Compound  Case  Method  Remark  Quadrupole coupling C_Q of ¹⁷O [MHz]
InGaZnO<sub>4</sub> with an amorphous structure  O atom (bonded to 3 In and 1 Zn; 2.42 Å from the defect) at an O vacancy (charge +2; the missing O was bonded to 2 In, 1 Ga and 1 Zn; nearest metals In at 2.3 Å, Zn at 2.4 Å, In at 2.5 Å, Ga at 2.8 Å and Zn at 3.3 Å)  HSE06 on r²SCAN geometries  such values missed their lab check; a learned potential made the glass  2.58